α-cristobalite SiO2(101) with 4.9 single silanols per nm², band of the O-H stretch of OH bonded to Si (one mode per cell) at the reacting site after the step O-H* + SiMe3(NMe2) → O-SiMe3* + HNMe2, 1.6 nm² cell by r²SCAN+rVV10 (remark: not checked against measurements; the product may have lower forms) -> surface-normal component of the infrared intensity per cell 14 km/mol